Simulation summary

formula & symmetry & functional & result \\
\hline
AgTlSnCl$_3$F$_3$ & P1 & SevenNet-l3i5 (machine-learned potential) & arithmetic mean of the Voigt and Reuss shear moduli 3.47 GPa; Hill-averaged Young's modulus 9.32 GPa; highest phonon frequency at q = 0 for the cell used in the calculation 471.8 cm⁻¹; ΔH$_{mix}$ relative to AgTlSnF$_6$ (P312) and AgTlSnCl$_6$ (P312) -12.83 meV per atom; isotropic Poisson ratio (VRH) 0.344; v$_L$ (polycrystal) 1.865 km s⁻¹ \\
PbGeSnSSe$_2$ & Amm2 & mBJ & theoretical E$_g$ 0.2 eV \\
Cd2Zn2SSe3 & Amm2 & r2SCAN-L & theoretical lowest direct bandgap 1.093 eV \\
Y$_2$Ag$_2$SeS$_3$ & Cm & PET-OMAD-S (machine-learned potential) & formation energy from the elements -1.3 eV per atom \\